Simulation summary

Compound	Space group	System	Functional	Remark	Calculated bandgap [eV]	lab value
WMoO6	Amm2	+1% biaxial strain in the (001) plane	HSE06@PBE	-	2.9	-
CsCl-type CsBr	-	under 4 GPa pressure	DFT-r2SCAN	doubtful	5.2	CsBr (CsCl type, Pm-3m) at ambient pressure: band gap 7.3 eV (mostly low-temperature values)
Nb$_2$HfMoS$_4$Se$_4$	-	two-dimensional crystal	DFT-PBE	-	0.2	-
La$_2$ScLuO$_6$	Pm	constrained to the La$_2$YLuO$_6$ lattice	r2SCANh	-	5.1	-
MgZnO$_2$	Cm	applied [100]–[010] shear of +3%	DFT-PBE	-	1.7	Mg0.5Zn0.5O (alloy): band gap 4.5 eV (film, metastable solid solution)
B1 KI	-	-	GLLB-SC	-	7.3	band gap 6.3 eV (rocksalt, 80 K, direct, Γ15(3/2)-Γ1 interband threshold, optical absorption)
Hf$_3$Zr$_2$S$_5$Te$_5$	P3m1	biaxially strained by +1% in the (0001) plane	PBE+D3(BJ)	-	0.0	-
ScGaO$_3$	R-3	-	DFT-PBE	-	4.2	-
Sn$_4$Ge$_4$SeTe$_7$	Cm	-	HSE06@PBE	-	0.5	-
Ga5AlN6	P3m1	+1.2% biaxial strain in the (0001) plane	DFT-PBEsol	-	2.1	-
Pb$_2$HfTiO$_6$	Pmm2	-	DFT-HSE06	-	3.6	-
LaScAl$_2$O$_6$	P2$_1$/c	-	PW91	-	3.6	-